First-principles data

Cd3MgS3Se (space group Pm), P(S) defect (site 3 of 3), site fraction 1/12 | DFT (r2SCAN) | substitutional energy: 2.93 eV
NaZr2AsTe2 (space group R-3m), Hf substituting for Zr, 1 in 8 | PET-OMAD-S (machine-learned potential) | substitutional energy: 0.35 eV
Ga2Au2Sr (space group Cmme), Ge(Ga) defect (5-fold site), site fraction 1/12 | PET-OMAD-S (machine-learned potential) | substitutional energy: 0.13 eV
Rb2SrCaAs2 (space group P-4m2), S substituting for As, 1 in 8 | DFT (PBEsol) | substitutional energy: -0.87 eV
Al12Mn (space group Im-3), Pb(Mn) defect, site fraction 1/4 | r²SCAN+rVV10 | substitutional energy: 4.85 eV
GaCuCl2I2 (space group P1), Br(Cl) defect (site 1 of 2), site fraction 1/12 | DFT (PBEsol) | substitutional energy: 0.24 eV
enargite-type Cu3PSe4, Mn(Cu) defect (site 2 of 2), site fraction 1/12 | hybrid DFT (HSE06) (remark: doubtful: it includes the strain energy of another functional's geometry) | substitutional energy: -0.11 eV
Ga2AuZr (space group P4/mmm), Al(Ga) defect, site fraction 1/16 | PET-OMAD-S (machine-learned potential) | substitutional energy: -0.07 eV
Al5AsSb4 (space group I-4), P(Sb) defect, site fraction 1/16 | r²SCAN+D3(BJ)-ATM | substitutional energy: -0.68 eV
Sn4Rh3 (space group R-3m), Cu(Rh) defect (next to 2 Rh and 6 Sn), site fraction 1/12 | hybrid DFT (HSE06) | substitutional energy: 0.75 eV
Ga2Ag2S3Te (space group C2), Br(S) defect (site 1 of 2), site fraction 1/12 | hybrid DFT (HSE06) (remark: doubtful: it includes the strain energy of another functional's geometry) | substitutional energy: 1.55 eV
RbNaMg2P2 (space group P4mm), Sr substituting for Rb, 1 in 8 | DFT (r2SCAN) | substitutional energy: 0.25 eV
beta-AuTi3, Ta(Ti) defect, site fraction 1/24 | DFT (r2SCAN) | substitutional energy: 0.31 eV
Sn3Ge2 (space group C2), Sb(Sn) defect (site 1 of 6), site fraction 1/18 | DFT (r2SCAN) | substitutional energy: 0.32 eV
CuAu-ordered InCuS2, Br(S) defect, site fraction 1/16 | r²SCAN+SOC (remark: doubtful: it includes the strain energy of another functional's geometry) | substitutional energy: 1.27 eV
HfW2MoSi8 (space group Fmmm), As substituting for Si (next to 1 Mo, 5 Si and 4 W), 1 in 16 | rMS-RPBEl (remark: doubtful: it includes the strain energy of another functional's geometry) | substitutional energy: 0.49 eV
NaO2Cl (space group C2/c), Br(Cl) defect, site fraction 1/6 | SevenNet-l3i5 (machine-learned potential) | substitutional energy: 0.15 eV
In4Ga3Sb7 (space group Cm), Ge substituting for In (site 1 of 4), 1 in 12 | r²SCAN+D3(BJ)-ATM (remark: doubtful) | substitutional energy: 0.96 eV
SnCoLa3 (space group Pm-3m), Ir(Co) defect, site fraction 1/8 | MS-PBEl (remark: doubtful: it includes the strain energy of another functional's geometry) | substitutional energy: -0.57 eV
Ag4TeO4S (space group P213), Sn(S) defect, site fraction 1/4 | hybrid DFT (HSE06) (remark: doubtful: it includes the strain energy of another functional's geometry) | substitutional energy: 5.53 eV
M-YTaO4 (space group C2/c), K substituting for Y, 1 in 8 | r²SCAN+D3(BJ)-ATM | substitutional energy: 10.72 eV
NbVGe2Sb2 (space group P4mm), Sc substituting for Nb, 1 in 4 | DFT (PBEsol) | substitutional energy: -0.56 eV
Fe8TiY3 (space group Cm), Ni(Fe) defect (site 2 of 4), site fraction 1/24 | DFT (PBEsol) (remark: doubtful) | substitutional energy: -0.35 eV
SrNiSiN (space group P4/nmm), As substituting for N, 1 in 8 | DFT (r2SCAN) | substitutional energy: 2.12 eV
1T-TiSe2 (space group P-3m1), Co substituting for Ti, 1 in 9 | r²SCAN+rVV10 | substitutional energy: 3.48 eV
PbZrO3 (space group Pbam), Hf substituting for Zr, 1 in 8 | N12 (remark: doubtful: it includes the strain energy of another functional's geometry) | substitutional energy: -0.38 eV
Pb2SeS (space group P4/mmm), Sb substituting for Se, under +0.75% of biaxial strain in the (001) plane, 1 in 8 | DFT (PBEsol) | substitutional energy: 1.82 eV
Sc5Si3 (space group P63/mcm), Ti(Sc) defect (8-fold site), site fraction 1/30 | DFT (r2SCAN) | substitutional energy: 0.33 eV
In2Ni8P (space group P4/mmm), As(P) defect, site fraction 1/4 | r²SCAN+rVV10+SOC | substitutional energy: 1.16 eV
TaLaBa2O6 (space group R-3), Sn(La) defect, site fraction 1/4 | DFT (PBEsol) (remark: doubtful: it includes the strain energy of another functional's geometry) | substitutional energy: 5.61 eV
Cd3HgZn4S8 (space group Pm), In substituting for Cd (site 3 of 3), 1 in 6 | DFT (LDA) (remark: doubtful: it includes the strain energy of another functional's geometry) | substitutional energy: 0.72 eV
Al2Ta3C (space group P4132), O(C) defect, site fraction 1/4 | DFT (PBEsol) | substitutional energy: -2.07 eV